Compound	Symmetry	System	Functional	Remark	Result	measured
UCu₂As₂	P3̄m1	point defect Pt_Cu, substituted fraction x = 1/12	DFT (PBEsol)	-	substitution energy -0.28 eV	-
Hf₄SiN₂	Cmcm	point defect Al_Si, substituted fraction x = 1/4	r2SCAN meta-GGA	-	a-axis length 3.349 Å; b-axis length 10.90 Å; cell parameter along the c axis 11.33 Å; mean distance between the dopant and its 6 nearest neighbours 2.700 Å; atomic volume change ΔΩ/Ω0 0.715 %	-
La10In3Sb3	P-62m	neutral In-on-La antisite (14-fold site), 32-atom cell	DFT (PBEsol)	-	electronic DOS in a window of about ±0.4 eV centered on the Fermi energy 1.132 states/eV per atom	-
Pd5Cu2Sb	C2/m	neutral Cu vacancy, 32-atom cell	r2SCAN meta-GGA	-	mean outward NN displacement Δr around the defect -0.026 Å; maximum change in position of a host atom 0.086 Å	-
AcHO₂	P2₁/m	(100) surface, 4.3 Å thick film	r2SCAN meta-GGA	-	electron affinity 1.20 eV	-
Mg₂GeSe₄	I4̄2m	-	TASK	doubtful	directional harmonic mean hole mass ⟨1/mh*⟩⁻¹ 1.531 m_e	-
moganite (SiO₂)	-	-	DD-r2SCANH	-	calculated maximum bandgap in the neighbourhood of the Fermi energy 10.53 eV; calculated occupied-unoccupied gap 10.53 eV	SiO2 (phase not stated): band gap = 9.0 eV (300 K)
Ca2Al7Ga	C222	-	HISS	-	electronic DOS in a window of about ±0.4 eV centered on the Fermi energy 0.239 states/eV per atom	-
CsVAs2S7	C2	-	HSE06 hybrid DFT	-	calculated density 2.939 g/cm³; average nearest-neighbor distance 2.319 Å; a-axis length 8.913 Å; b-axis length 9.972 Å; cell parameter along the c axis 7.150 Å; lattice parameter β (conventional cell) 97.06 deg	-
Ba2Au2SnAs	P-6m2	(11-20) surface, 9.2 Å film	TM	-	calculated Eg 0.00 eV	-
ordered MoS₀.₅Se₁.₂₅Te₀.₂₅	Pm	neutral point defect Se_S (site 2 of 2), 24-atom supercell	HSE06+D3(BJ)	-	calculated maximum bandgap in the neighbourhood of the Fermi energy 1.186 eV; calculated occupied-unoccupied gap 1.186 eV	-
Rh₃GeBi₂	Cm	-	HSE06 hybrid DFT	-	electronic DOS in a window of about ±0.4 eV centered on the Fermi energy 0.405 states/eV per atom	-
Sr₃Hg₂SnGe	C2/c	-	r2SCAN meta-GGA	doubtful: it includes the strain energy of another functional's geometry	alloy formation enthalpy from the Immm parent compounds Sr₃Hg₂Sn₂ and Sr₃Hg₂Ge₂ 7.585 meV per atom	-
Al4CO4	Cmc21	Ag substituting for Al (site 1 of 3), 1 in 24	HSE06 hybrid DFT	-	calculated maximum bandgap in the neighbourhood of the Fermi energy 3.302 eV; calculated occupied-unoccupied gap 1.525 eV	-
TiAg₂Al	P4/mmm	(110) surface, 8.4 Å thick film	HSE06 hybrid DFT	-	calculated Eg 0.00 eV	-
Sn₂Si₅Ge₇	I4̄m2	point defect As_Ge (site 1 of 4), substituted fraction x = 1/14	r2SCAN+SOC	doubtful: it includes the strain energy of another functional's geometry	substitution energy 0.58 eV	-
TiWCoPt	Pmmm	Ir substituting for Pt, 1 in 8	TM	-	electronic DOS in a window of about ±0.4 eV centered on the Fermi energy 0.888 states/eV per atom	-
MgRh₂Si	Fm3̄m	(110) surface, 8.4 Å thick film	DFT (PBEsol)	-	work function 4.42 eV	-
BaMgBiH	P3m1	(112̄0) surface, 7.2 Å thick film	HSE06 hybrid DFT	-	calculated Eg 1.91 eV	-
Ba6Sr8Ca	R-3	-	PET-OMAD-S (machine-learned potential)	without LO-TO splitting	highest Γ-point phonon frequency 112 1/cm	-
RbK3Na2As2	P3m1	neutral Na vacancy (site 2 of 2), 32-atom cell	DFT-LDA	-	cell spin magnetic moment 1 Bohr magnetons; largest local magnetic moment (spin contribution) 0.300 Bohr magnetons	-
HfNb2CN2	I4mm	(110) surface, 4.4 Å film	r2SCAN meta-GGA	-	surface energy γ 1.52 J/m2	-
Ga₆Te₄SeS	Cm	two-dimensional (2D) nanosheet, number of layers: 2	N12	-	electron effective mass m* 0.31 m_e	-
VFe₂Pt₂	-	(001) slab, thickness ≈ 8 Å, indexed as {110} in the underlying tetragonal cell, Ir substituted for the outermost Pt	DFT (PBEsol)	doubtful	electronic DOS in a window of about ±0.2 eV centered on the Fermi energy 1.232 states/eV per atom; spin polarisation near the Fermi level -24.14 %; largest local magnetic moment (spin contribution) 2.695 Bohr magnetons	-